DFT results

Formula  System  Method  Remark  Result
amorphous ternary oxide containing indium and zinc in a mole ratio of 1 to 5  O atom (bonded to 4 Zn at 1.94 to 2.00 Å) (the 3rd highest in coupling of 3 such), defect-free, quenched sample 3  LAK on r2SCAN geometries  such values missed their lab check; a learned potential made the glass  C_Q(¹⁷O) 1.37 MHz
amorphous indium gallium zinc oxide with an atomic ratio of In:Ga:Zn = 2:3:1  O atom (bonded to 2 In and 1 Ga; to 3 In without the defect; 2.18 Å from the defect) at an O vacancy (charge +2; the missing O was bonded to 1 In, 1 Ga and 1 Zn; nearest metals Zn at 1.7 Å, Ga at 1.9 Å, In at 2.3 Å, Ga at 3.5 Å and Ga at 3.8 Å)  HSE06 on r2SCAN geometries  such values missed their lab check; a learned potential made the glass  C_Q(¹⁷O) 4.04 MHz
amorphous indium gallium zinc oxide with an atomic ratio of In:Ga:Zn = 1:2:1  O atom (bonded to 3 Ga; 2.51 Å from the defect) at an O vacancy with one H 3.3 Å away (charge -1; as H on metal; the missing O was bonded to 2 Ga and 1 Zn; the metals nearest to the vacant site are In at 1.5 Å, Ga at 1.8 Å, Zn at 2.1 Å, In at 3.2 Å and Ga at 3.3 Å)  LAK on r2SCAN geometries  such values missed their lab check; a learned potential made the glass; metals trap two of the electrons, and in HSE06 such forms are almost never as stable as charge +1  C_Q(¹⁷O) 5.36 MHz
amorphous ternary oxide containing indium and zinc in a mole ratio of 5 to 1  O atom (bonded to 4 In; 3.99 Å from the defect) at interstitial H (charge -1; as H on metal; nearest metals In at 1.9 Å, In at 2.0 Å, In at 2.8 Å, Zn at 3.0 Å and In at 3.2 Å)  LAK on r2SCAN geometries  such values missed their lab check; a learned potential made the glass; usually not the lowest form at this charge; includes a lasting rearrangement of the glass; the sign means little, as η is near 1  C_Q(¹⁷O) 2.27 MHz
amorphous ternary oxide containing gallium and zinc in a mole ratio of 2 to 1  O atom (bonded to 2 Ga and 1 Zn; 3.81 Å from the defect) at interstitial H (charge -1; as a hydroxyl; nearest metals Ga at 2.4 Å, Zn at 2.5 Å, Ga at 2.7 Å, Zn at 2.8 Å and Ga at 2.9 Å)  LAK on r2SCAN geometries  such values missed their lab check; a learned potential made the glass; metals trap two of the electrons; includes a lasting rearrangement of the glass  C_Q(¹⁷O) 4.44 MHz
amorphous ternary oxide containing indium and gallium in a mole ratio of 1 to 1  O atom (bonded to 3 In and 1 Ga; 3.15 Å from the defect) at an O vacancy with one H 3.4 Å away (charge -1; as H on metal; the missing O was bonded to 3 In and 1 Ga; the metals nearest to the vacant site are In at 1.5 Å, In at 2.0 Å, Ga at 2.2 Å, In at 3.3 Å and Ga at 3.6 Å)  DFT-r2SCAN  such values missed their lab check; a learned potential made the glass; metals trap two of the electrons, and in HSE06 such forms are almost never as stable as charge +1  C_Q(¹⁷O) 2.34 MHz; EFG asymmetry parameter η 0.48
amorphous Ga-Zn oxide (Ga:Zn = 1:1)  O atom (bonded to 1 Ga and 2 Zn; to 2 Ga and 2 Zn without the defect; 3.39 Å from the defect) at interstitial H (charge +1; as a hydroxyl; nearest metals Ga at 2.3 Å, Zn at 2.4 Å, Zn at 2.5 Å, Ga at 2.7 Å and Ga at 2.8 Å)  LAK on r2SCAN geometries  such values missed their lab check; a learned potential made the glass  C_Q(¹⁷O) 4.35 MHz
amorphous indium gallium zinc oxide with an atomic ratio of In:Ga:Zn = 2:1:3  O atom (bonded to 1 In, 1 Ga and 2 Zn; 3.70 Å from the defect) at an O vacancy with two H 3.6 and 3.9 Å away (charge +2; as one H on metal and a hydroxyl; the missing O was bonded to 1 In and 3 Zn; the metals nearest to the vacant site are Zn at 1.7 Å, Zn at 2.2 Å, Zn at 2.2 Å, In at 2.5 Å and Zn at 3.0 Å)  DFT-r2SCAN  such values missed their lab check; a learned potential made the glass  C_Q(¹⁷O) -3.15 MHz; EFG asymmetry parameter η 0.64
amorphous indium gallium zinc oxide with an atomic ratio of In:Ga:Zn = 4:2:3  O atom (bonded to 1 In, 1 Ga and 1 Zn; 2.76 Å from the defect) at an O vacancy holding two H (charge 0; as two H on metals; the missing O was bonded to 1 In, 1 Ga and 2 Zn; nearest metals Ga at 1.6 Å, Zn at 1.9 Å, In at 2.5 Å, Zn at 2.7 Å and Zn at 3.4 Å)  DFT-r2SCAN  such values missed their lab check; a learned potential made the glass  C_Q(¹⁷O) 6.18 MHz; EFG asymmetry parameter η 0.25
amorphous ternary oxide containing indium and gallium in a mole ratio of 1 to 5  O atom (bonded to 3 Ga at 1.88 to 1.95 Å) (the lower in coupling of 2 such), defect-free, quenched sample 8  r2SCAN with semicore states  such values missed their lab check; a learned potential made the glass  C_Q(¹⁷O) 4.63 MHz
amorphous In-Ga-Zn oxide (In:Ga:Zn = 3:1:1)  O atom (bonded to 3 In; 3.83 Å from the defect) at an O vacancy (charge 0; the missing O was bonded to 4 In; nearest metals In at 1.8 Å, In at 1.9 Å, In at 2.3 Å, In at 2.8 Å and Zn at 3.8 Å)  HSE06 on r2SCAN geometries  such values missed their lab check; a learned potential made the glass; the structure isn't a minimum in HSE06; includes a lasting rearrangement of the glass  C_Q(¹⁷O) 5.43 MHz
amorphous ternary oxide containing gallium and zinc in a mole ratio of 1 to 2  O atom (bonded to 1 Ga and 3 Zn; 2.73 Å from the defect) at interstitial H (charge -1; as H on metal; nearest metals Zn at 1.6 Å, Zn at 1.7 Å, Zn at 2.3 Å, Zn at 2.5 Å and Ga at 2.9 Å)  LAK on r2SCAN geometries  such values missed their lab check; a learned potential made the glass; usually not the lowest form at this charge  C_Q(¹⁷O) -2.71 MHz
amorphous ternary oxide containing indium and zinc in a mole ratio of 1 to 3  O atom (bonded to 1 In and 3 Zn; 3.15 Å from the defect) at an O vacancy holding one H (charge +1; as H on metal; the missing O was bonded to 4 Zn; nearest metals Zn at 1.9 Å, Zn at 2.0 Å, Zn at 2.0 Å, Zn at 3.0 Å and Zn at 3.5 Å)  HSE06 on r2SCAN geometries  such values missed their lab check; a learned potential made the glass  C_Q(¹⁷O) 2.18 MHz
amorphous indium gallium zinc oxide with an atomic ratio of In:Ga:Zn = 3:2:1  O atom (bonded to 1 In, 1 Ga and 1 Zn; 3.18 Å from the defect) at interstitial H (charge -1; as a hydroxyl; nearest metals Ga at 2.6 Å, In at 2.7 Å, In at 2.8 Å, In at 3.0 Å and In at 3.4 Å)  HSE06 on r2SCAN geometries  such values missed their lab check; a learned potential made the glass; it may ionize in a larger cell; metals trap two of the electrons, and in HSE06 such forms are almost never as stable as charge +1  C_Q(¹⁷O) 5.03 MHz
amorphous indium gallium zinc oxide with an atomic ratio of In:Ga:Zn = 5:1:6  O atom (bonded to 2 In and 1 Zn; 2.71 Å from the defect) at an O vacancy holding one H (charge -1; as H on metal; the missing O was bonded to 2 In and 1 Ga; nearest metals Ga at 1.6 Å, In at 1.7 Å, In at 2.4 Å, Zn at 3.3 Å and Zn at 3.7 Å)  HSE06 on r2SCAN geometries  such values missed their lab check; a learned potential made the glass; it may ionize in a larger cell; metals trap two of the electrons, and in HSE06 such forms are almost never as stable as charge +1  C_Q(¹⁷O) 4.38 MHz
amorphous indium gallium zinc oxide with an atomic ratio of In:Ga:Zn = 3:1:2  O atom (bonded to 3 In and 1 Ga; 3.22 Å from the defect) at an O vacancy holding two H (charge +2; as one H on metal and a hydroxyl; the missing O was bonded to 1 In and 2 Zn; nearest metals Zn at 1.9 Å, Zn at 2.0 Å, In at 2.1 Å, In at 3.3 Å and Ga at 3.4 Å)  DFT-r2SCAN  such values missed their lab check; a learned potential made the glass; the sign means little, as η is near 1  C_Q(¹⁷O) 2.56 MHz; EFG asymmetry parameter η 0.94
In2O3 with an amorphous structure  O atom (bonded to 4 In at 2.12 to 2.22 Å), defect-free, quenched sample 6  r2SCAN with semicore states  such values missed their lab check; a learned potential made the glass; the sign means little, as η is near 1  C_Q(¹⁷O) -1.09 MHz
Ga2O3 with an amorphous structure  O atom (bonded to 3 Ga; 3.68 Å from the defect) at an O vacancy holding one H (charge -1; as H on metal; the missing O was bonded to 3 Ga; nearest metals Ga at 1.4 Å, Ga at 1.5 Å, Ga at 2.6 Å, Ga at 2.8 Å and Ga at 3.4 Å)  HSE06 on r2SCAN geometries  such values missed their lab check; a learned potential made the glass; the structure isn't a minimum in HSE06; metals trap two of the electrons  C_Q(¹⁷O) 4.25 MHz
amorphous In-Ga oxide (In:Ga = 3:1)  O atom (bonded to 3 In and 1 Ga; 3.64 Å from the defect) at interstitial H (charge -1; as H on metal; nearest metals Ga at 1.7 Å, In at 2.0 Å, Ga at 2.6 Å, In at 3.6 Å and Ga at 3.7 Å)  LAK on r2SCAN geometries  such values missed their lab check; a learned potential made the glass; usually not the lowest form at this charge  C_Q(¹⁷O) 1.57 MHz
amorphous indium gallium zinc oxide with an atomic ratio of In:Ga:Zn = 1:4:1  O atom (bonded to 3 Ga; 2.76 Å from the defect) at an O vacancy holding one H (charge -1; as H on metal; the missing O was bonded to 1 In, 1 Ga and 1 Zn; nearest metals Ga at 1.7 Å, In at 2.0 Å, Zn at 2.2 Å, Ga at 3.2 Å and Ga at 3.7 Å)  DFT-r2SCAN  such values missed their lab check; a learned potential made the glass; metals trap two of the electrons, and in HSE06 such forms are almost never as stable as charge +1  C_Q(¹⁷O) 6.13 MHz; EFG asymmetry parameter η 0.17
amorphous ternary oxide containing indium and gallium in a mole ratio of 1 to 2  O atom (bonded to 2 In and 1 Ga at 1.84 to 2.17 Å), defect-free, quenched sample 5  LAK on r2SCAN geometries  such values missed their lab check; a learned potential made the glass  C_Q(¹⁷O) 4.74 MHz
amorphous ternary oxide containing gallium and zinc in a mole ratio of 5 to 1  O atom (bonded to 2 Ga and 1 Zn; 2.61 Å from the defect) at interstitial H (charge -1; as H on metal; nearest metals Ga at 1.5 Å, Zn at 2.1 Å, Ga at 2.5 Å, Ga at 2.8 Å and Ga at 2.9 Å)  DFT-r2SCAN  such values missed their lab check; a learned potential made the glass; usually not the lowest form at this charge  C_Q(¹⁷O) 5.90 MHz; EFG asymmetry parameter η 0.38
amorphous indium gallium zinc oxide with an atomic ratio of In:Ga:Zn = 1:3:6  O atom (bonded to 4 Zn; 3.37 Å from the defect) at interstitial H (charge +1; as a hydroxyl; nearest metals Ga at 2.4 Å, Zn at 2.6 Å, Zn at 2.6 Å, Ga at 2.8 Å and Zn at 3.1 Å)  LAK on r2SCAN geometries  such values missed their lab check; a learned potential made the glass  C_Q(¹⁷O) 2.17 MHz
amorphous In-Ga-Zn oxide (In:Ga:Zn = 2:1:2)  O atom (bonded to 1 In and 3 Zn; 3.05 Å from the defect) at an O vacancy holding one H (charge +1; as H on metal; the missing O was bonded to 2 Ga and 1 Zn; nearest metals Ga at 1.7 Å, Zn at 2.1 Å, Ga at 2.8 Å, Zn at 2.9 Å and In at 3.4 Å)  HSE06 on r2SCAN geometries  such values missed their lab check; a learned potential made the glass; includes a lasting rearrangement of the glass  C_Q(¹⁷O) 1.66 MHz
amorphous ternary oxide containing indium and gallium in a mole ratio of 2 to 1  O atom (bonded to 3 In and 1 Ga; 2.78 Å from the defect) at an O vacancy holding two H (charge 0; as two H on metals; the missing O was bonded to 1 In and 2 Ga; nearest metals Ga at 1.9 Å, Ga at 2.0 Å, In at 2.5 Å, In at 3.1 Å and In at 3.3 Å)  LAK on r2SCAN geometries  such values missed their lab check; a learned potential made the glass  C_Q(¹⁷O) 2.54 MHz
amorphous ternary oxide containing gallium and zinc in a mole ratio of 1 to 5  O atom (bonded to 1 Ga and 3 Zn; 3.93 Å from the defect) at interstitial H (charge +1; as a hydroxyl; nearest metals Zn at 2.3 Å, Zn at 2.5 Å, Zn at 2.5 Å, Zn at 2.6 Å and Zn at 2.7 Å)  DFT-r2SCAN  such values missed their lab check; a learned potential made the glass  C_Q(¹⁷O) 3.37 MHz; EFG asymmetry parameter η 0.79
amorphous indium gallium zinc oxide with an atomic ratio of In:Ga:Zn = 5:1:3  O atom (bonded to 1 In, 1 Ga and 2 Zn at 1.90 to 2.17 Å), defect-free, quenched sample 6  LAK on r2SCAN geometries  such values missed their lab check; a learned potential made the glass  C_Q(¹⁷O) 2.68 MHz
amorphous ternary oxide containing indium and zinc in a mole ratio of 1 to 2  O atom (bonded to 2 In and 2 Zn; to 3 In and 2 Zn without the defect; 3.39 Å from the defect) at an O vacancy with two H 4.1 and 4.2 Å away (charge 0; as two H on metals; the missing O was bonded to 4 In; the metals nearest to the vacant site are In at 2.3 Å, In at 2.6 Å, In at 2.6 Å, In at 2.8 Å and Zn at 3.0 Å)  HSE06 on r2SCAN geometries  such values missed their lab check; a learned potential made the glass  C_Q(¹⁷O) 1.40 MHz
amorphous InGaZnO4 generated with a cooling rate of 3 K/ps  O atom (bonded to 2 In and 1 Ga; to 3 In and 1 Ga without the defect; 1.65 Å from the defect) at interstitial H (charge -1; as a hydroxyl; nearest metals Ga at 2.4 Å, Zn at 2.4 Å, In at 2.5 Å, In at 2.8 Å and Ga at 3.3 Å)  DFT-r2SCAN  such values missed their lab check; a learned potential made the glass; it may ionize in a larger cell; metals trap two of the electrons, and in HSE06 such forms are almost never as stable as charge +1; includes a lasting rearrangement of the glass  C_Q(¹⁷O) 4.62 MHz; EFG asymmetry parameter η 0.12
amorphous indium gallium zinc oxide with an atomic ratio of In:Ga:Zn = 10:1:1  O atom (bonded to 3 In; 3.32 Å from the defect) at an O vacancy (charge +2; the missing O was bonded to 2 In and 1 Zn; nearest metals Zn at 1.9 Å, In at 2.2 Å, In at 2.3 Å, In at 3.2 Å and In at 3.5 Å)  HSE06 on r2SCAN geometries  such values missed their lab check; a learned potential made the glass  C_Q(¹⁷O) 3.08 MHz